* GB diffusion of Mn in the Σ5 (310)[001] symmetric tilt GB of fcc Cu: RPBE (remark: the same calculation in r2SCAN missed its lab check) Mn_Cu–V_Cu pair migration barrier along [001] 0.94 eV, Mn_Cu–V_Cu pair migration barrier along [1-30] 0.96 eV, migration activation energy Em of interstitial(cy) Mn parallel to [001] 0.93 eV, migration activation energy Em of interstitial(cy) Mn parallel to [1-30] 1.03 eV
* amorphous Ga-Zn oxide (Ga:Zn = 1:5), Ga atom (bonded to 5 O at 1.84 to 2.11 Å), defect-free, quenched sample 3: LAK on r²SCAN geometries (remark: such values missed their lab check; a learned potential made the glass) C_Q(⁷¹Ga) 8.3 MHz
* Rh [Fm-3m], substitutional-interstitial Ti-O pair (Ti on the Rh site), periodic simulation cell of 108 sites: RPBE on rescaled r²SCAN geometries (remark: not checked against measurements; the interaction reaches far, so further shells and periodic images may matter; only an order of magnitude, with no vibrational entropy) log10 of the equilibrium association constant K = [XY]/([X][Y]) in dilute solution at 100 °C (pair and free-solute concentrations per host atom) 11.4, log10 of the equilibrium association constant K = [XY]/([X][Y]) in dilute solution at 400 °C (pair and free-solute concentrations per host atom) 6.6
* otherwise clean InP(110), reaction SiH3* → SiH2* + H* (decomposition of an adsorbed fragment; the group's H moves to a surface P atom that is three or more bonds from its site, and its Si atom bonds to a surface In atom that is two bonds from its site) at two bonded surface atoms (In-SiH3 and P-H), 1.47 nm² cell: HSE06-D3(BJ)//r²SCAN+rVV10 (remark: r2SCAN+rVV10 missed its lab check on barriers) activation energy barrier (Ea) 1.50 eV, reverse activation barrier Ea(rev) 0.89 eV
* reaction Mo(PhEt)2* → Mo(cyclo[C(CHCH3)CHCHCHCHCH])(PhEt)* + H* on Mo(321) precovered with 7.8 H per nm², 1.67 nm² cell, PhEt: ethylbenzene: harmonic transition-state theory on RPBE//rev-vdW-DF2 (remark: an adsorbate's ring lies on the surface, and has nearly left its metal; may be too fast, as any rise to the separated fragments isn't counted) log10(k1/s⁻¹), forward step, T = 200 °C 4.0, log10(k1/s⁻¹), forward step, T = 300 °C 5.5, log10(k1/s⁻¹), forward step, T = 400 °C 6.5
* gaseous CaBr, name: calcium monobromide: binary-encounter-Bethe (BEB) theory on G0W0 levels//ωB97X-D3(BJ) (remark: not checked against measurements) electron ionization (EI) cross-section peak energy 43 eV
* GaN(10-10), with one OH on each top Ga and one H on each top N, band of the antisymmetric Ga-N stretch of NH bonded to three Ga (mixed with the Ga-O stretch of OH bonded to Ga; 11 modes per cell), 1.0 nm² cell: rev-vdW-DF2 (remark: less sure, as it couples to atoms that were held) intensity-weighted band center in the harmonic approximation 576 cm^-1
* Ge(111) surface with every top-layer Ge atom singly H-terminated, reaction Ge-H* + ZnEt2 → Ge-ZnEt* + C2H6 (ligand exchange on a hydrogen-ended surface), 1.25 nm² surface cell: transition-state theory on ωB97M-V//r²SCAN+rVV10 with a CCSD(T) cluster correction (remark: not checked against measurements) log10 k_ads→TS (k in s⁻¹) at 300 °C 1.4, log10 k_ads→TS (k in s⁻¹) at 400 °C 3.1
* In-Ga-O in the amorphous phase (In:Ga at. ratio 1:5), O atom (neighbours Ga at 1.89 Å (which has 4 O), Ga at 1.92 Å (4 O), Ga at 1.96 Å (4 O); H at 2.20 Å; 1.86 Å from the defect) at an O vacancy holding one H (charge +1; as H on metal; the missing O was bonded to 3 Ga; nearest metals Ga at 1.8 Å, Ga at 1.9 Å, Ga at 2.2 Å, Ga at 3.6 Å and Ga at 3.8 Å): LAK on r²SCAN geometries (remark: such values missed their lab check; a learned potential made the glass) ¹⁷O quadrupolar coupling constant C_Q 5.42 MHz, asymmetry parameter of the nuclear quadrupole interaction 0.22
* β-Si3N4, iridium incorporated on the silicon sublattice (Ir_Si), charge -2, spin 1/2, about C1 symmetry, nucleus: Si with 4 N at 1.66 to 1.78 Å, 2.78 Å from the atom with the most spin: r²SCAN on HSE06 geometries (remark: the ground state is unsure; the isotropic part lacks core polarization) ²⁹Si Fermi contact term 8.90 MHz, ²⁹Si anisotropic hyperfine parameter b (with A∥ = a + 2b) -1.83 MHz
* (2×2)-O/Ru(0001) (0.25 ML, hcp hollow), C atom (bonded to 3 H and Al) of intact adsorbed AlMeCl2, 0.99 nm⁻² coverage: r²SCAN on r²SCAN+rVV10 geometries ground-state Bader charge of C -0.76 e
* Hf_Ta in a-TaC, mean of the per-site values: DFT (r2SCAN) (remark: not checked against measurements; a learned potential made the glass; some hops don't start from their lowest state; sites were chosen for an easy hop of the host's atom) solute–vacancy binding energy for an adjacent Ta vacancy (positive = attraction) 0.29 eV, migration barrier into a neighboring Ta vacancy 1.09 eV, difference in vacancy-mediated diffusion activation energy from Ta self-diffusion, taken as barrier difference less vacancy binding energy -0.63 eV
* bare tetragonal SrTiO3(001), TiO2-ended, ordered monolayer of the phosphonic acid C18H39O3P (R-PO(OH)2 → RPO3H* + H*, R = octadecyl, H* on a surface anion), 2.2 molecules per nm², 2 per cell: rev-vdW-DF2 tail gauche bond count 0 per cell, ⟨N_bonds⟩ (molecule–surface) 2 per molecule, mean molecule–substrate oxygen–titanium bond distance 1.98 Å
* GaN capped with SiO2 on its polar surfaces, O atom (bonded to 1 Si at 1.58 Å and 1 Ga at 1.85 Å with an angle of 115°; 2.6 Å from the defect's centre; 1.4 Å into the amorphous SiO2 from the interface at the N face (000-1) of GaN) at an O vacancy (charge 0; 1.7 Å into the amorphous SiO2 from the interface at the N face (000-1) of GaN) in a stack: PBEsol ΔSCF on HSE06 geometries (remark: atoms' shifts narrowly missed their lab check; one small model of the interface) O 1s core-electron binding energy shift (ΔCEBE), zeroed at the interior average of the amorphous SiO2 film without the defect -1.56 eV, O 1s initial-state shift with respect to the average binding energy in the interior of the amorphous SiO2 without the defect -0.57 eV, ΔBE(O 1s), final-state component, w.r.t. avg. BE inside defect-free a-SiO2 -0.99 eV
* the reaction Cu(P(CH3)3)* → Cu* + P(CH3)3* on Al/Cu-terminated θ-CuAl2(101): optB88-vdW//rev-vdW-DF2 (remark: the same calculation in rev-vdW-DF2 missed its lab check) forward activation barrier from the adsorbed reactant 0.70 eV
* Si3Ge (space group P-4m2) in which Pb replaces 3.12% of the Ge atoms (3.8×10²⁰ cm⁻³), ordered alloy, neutral dopants in a periodic supercell, undoped r2SCAN lattice parameters, without SOC: HSE06 on r²SCAN geometries (remark: this method missed its lab check) calculated ΔEg on doping (host-like band edges) -0.059 eV
* amorphous In2O3 (a-In2O3), O atom (bonded to 4 In at 2.09 to 2.45 Å), defect-free, melt-quenched sample 7: LAK on r²SCAN geometries (remark: such values missed their lab check; a learned potential made the glass; the sign means little, as η is near 1) ¹⁷O quadrupolar coupling constant C_Q -2.55 MHz
* wurtzite GaN alloyed with Li and Ta at 16.7% and 16.7% of the cation sites, respectively, no applied stress, one SQS realization with cell contents Ga32Li8Ta8N48: DFT (r2SCAN) (remark: the same calculation in HSE06 missed its lab check) calculated E_gap (counting any defect levels) 0.7 eV
* gas-phase ligand-exchange reaction WOCl4 + GeH4 → WH(O)Cl3 + GeH3Cl: r²SCAN-D4//ωB97X-D3(BJ) (remark: not checked against measurements; part of the path wasn't followed, so the barrier may be higher) enthalpy of activation at 298 K (singlet pathway, from separated reactants) 96.7 kJ mol⁻¹
* the reaction SiH3N(CH3)2* → N(CH3)2* + SiH3* on Sc/Si-terminated ScSi(010) (axes c < a < b): rev-vdW-DF2 (remark: this method missed its lab check; the saddle has no imaginary mode on a rigid slab) forward activation barrier from the adsorbed reactant 0.34 eV, TS energy vs. gas-phase reactant -1.37 eV
* YAG (Y3Al5O12) [Ia-3d], barium incorporated on the yttrium sublattice (Ba_Y): r²SCAN with HSE06 band edges + a polaron self-interaction correction (remark: the host's gap may be too narrow; this method missed its lab check) (0/−1) CTL above the VBM 1.59 eV, (0/−1) CTL below the CBM 4.66 eV
* SiH2CH3 adsorbed on a MnP-type RhSi(011) slab (axes b < a < c), Si-terminated and precovered with 10.1 F per nm², surface cell area 1.58 nm²: rev-vdW-DF2 (remark: the surface itself rearranges; the layer rearranges into a lower form than its reference; an adsorbed state may be short-lived; the layer has a lower arrangement that the search missed; may include a further rebuilding of the surface) sum of net atomic Bader charges over the adsorbate 0.48 e, ΔΦ_ads -0.39 eV, largest harmonic frequency of the adsorbed species 3068 cm^-1
* the fcc Rh(111) / Mo-terminated A15 Mo3Si(001) junction, listed from the bottom up, matched at 15:4 surface cells, strained by up to 1.4%, each crystal's close-packed rows turned from the last one's by 14°: DFT (r2SCAN) (remark: an idealized interface; the two crystals' first layers interlock) Rh–Mo3Si interlayer spacing (Rh bottom, Mo3Si top) 0.08 Å
* (0001)-oriented 4H-SiC in which every outermost silicon atom carries one hydrogen atom, etch step (*C)Si(OH)3 + H2O(g) → *CH + Si(OH)4(g) (H2O breaking the last Si-C back bond; once the site has reacted with 2 H2O), 0.98 nm² surface cell: HSE06-D3(BJ)//r²SCAN+rVV10 with a ωB97M-V cluster correction (remark: not checked against measurements; may include the relief of strain in an etched pit; on the hexagonally stacked one of this polytype's two terraces) energy of the separated products relative to the separated reactants -2.74 eV, ΔE_rxn from isolated reactants to adsorbed products (before desorption) -3.32 eV, E_des of the gaseous product 0.58 eV
* Al(MeCp)I adsorbed on Al-terminated D023-ZrAl3(110): RPBE//rev-vdW-DF2 (remark: the same calculation in rev-vdW-DF2 missed its lab check; some starts fell apart, so it may be short-lived) formation energy relative to Al(s), CH4(g), HI(g) and H2(g) 5.48 eV
* diamond cubic Si [Fd-3m], Bi on Si's site next to C on Si's site, in its lowest form at each charge: hybrid DFT (HSE06) ΔEf (q = 0) at a hydrostatic volume change ΔV/V0 = -1.5% -63 meV, ΔEf (q = 0) at a hydrostatic volume change ΔV/V0 = +1.5% 58 meV, ΔEf at -2% biaxial strain in the (001) plane, lowest-energy defect orientation, q = 0 -130 meV, ΔEf at +2% biaxial strain in the (001) plane, lowest-energy defect orientation, q = 0 75 meV, strain-induced shift in formation energy for the lowest-energy defect orientation, uniaxial stress along [110], -1% strain, q = 0 -67 meV, strain-induced shift in formation energy for the lowest-energy defect orientation, uniaxial stress along [110], +1% strain, q = 0 -23 meV
* single-layer α-In2Se3-structured In2Se2Te with atomic planes Se/In/Te/In/Se from the bottom up, octahedrally coordinated cations with a centred middle anion (AbCaB), lattice of the polar phase: DFT (r2SCAN) (remark: not checked against measurements) energy measured from that of the polar configuration 64.90 meV per 5-atom cell
* the reaction Zr(cyclo[CCHCHCHCH])CpCl2* → ZrCpCl2* + cyclo[CCHCHCHCH]* on Si-terminated ZrSi2(021) (axes c < a < b): optB88-vdW//rev-vdW-DF2 (remark: the same calculation in rev-vdW-DF2 missed its lab check; the saddle has no imaginary mode on a rigid slab; the barrier may be too low, as DFT didn't follow the whole path; DFT didn't follow the whole path) forward activation barrier from the adsorbed reactant 1.43 eV
* NiI* dissociation to Ni* and I* on the Al-terminated NiAl(100) surface: r²SCAN+rVV10//rev-vdW-DF2 (remark: the same calculation in rev-vdW-DF2 missed its lab check) forward activation barrier from the adsorbed reactant 0.39 eV
* 2H-MoTe2 [P63/mmc], Pb on Mo's site: hybrid DFT (HSE06) (remark: spin-orbit coupling matters here, and is left out) (+1/0) CTL above the VBM 0.19 eV, (+1/0) CTL below the CBM 1.02 eV, (0/−1) CTL above the VBM 0.63 eV, (0/−1) CTL below the CBM 0.58 eV
* the aqueous cleavage of the Al-N bond of Al(OH)2(H2O)-NH2 (a cluster model of AlN) by HBr, 3 further explicit waters, etchant at 1 mol/L, its parts already together, an alternative to the lowest path found, direct path with no adduct: r²SCAN-D4/SMD//B3LYP-D4 (remark: this method missed its lab check; the metal has fewer neighbors than in many solids, so may react far more easily than its film; the metal may hold too few waters; ωB97M-V's barriers on metals are below measured ones) Gibbs free energy of activation ΔG‡ at 25 °C for the greatest climb from the reactants or any previously reached minimum 62.1 kJ mol⁻¹
* Ga-Zn-O in the amorphous phase (Ga:Zn at. ratio 1:1), O atom (bonded to 2 Ga and 1 Zn; 3.42 Å from the defect) at an O vacancy (charge 0; the missing O was bonded to 2 Ga and 1 Zn; nearest metals Ga at 1.5 Å, Ga at 1.7 Å, Zn at 2.5 Å, Ga at 3.5 Å and Ga at 3.8 Å): LAK on r²SCAN geometries (remark: such values missed their lab check; a learned potential made the glass) ¹⁷O quadrupolar coupling constant C_Q 4.37 MHz